First-principles data

r²SCAN predicts that a (101) slab of tetragonal MgBeSn₂P₄ [I4̄] (half a plane of Mg termination above P, from the bulk band edges) has an ionization potential (IP) of 4.97 eV.
r²SCAN gives the (210) surface of Zn2Ti3O8 [P4332] (ending in O (out of TiO) over O, Zn, TiO3, Ti (out of TiO) and 3 O, from the bulk band edges) an ionization potential (IP) of 7.89 eV.
HSE06 gives the (111) surface of Ru2CrGe [Fm-3m] (ending in Ge over Ru, from the bulk band edges) an ionization potential (IP) of 4.55 eV.
HSE06 predicts that the (010) surface of Ba2Bi2O2S3 [C2/m] (ending in Ba2Bi2O2S3 over Ba2Bi2O2S3, from the bulk band edges) has an ionization potential (IP) of 4.60 eV.
r²SCAN predicts that a (001) slab of triclinic RbH₂I₃O₉ [P1] (HO (out of HO₂) termination above O, from the bulk band edges) has an ionization potential (IP) of 7.45 eV.
HSE06 gives a (100) slab of monoclinic Se₂S [C2] (Se termination above S, from the bulk band edges) an ionization potential (IP) of 5.57 eV.
r²SCAN predicts that the (0001) surface of Na2GeTeO6 [P-31c] (ending in Na over 3 O, from the bulk band edges) has an ionization potential (IP) of 5.16 eV.
HSE06 gives a (001) slab of tetragonal ordered CdGe₀.₅Si₀.₅As₂ [I4̄] (half a plane of CdGe termination above 2 As, from the bulk band edges) an ionization potential (IP) of 4.96 eV.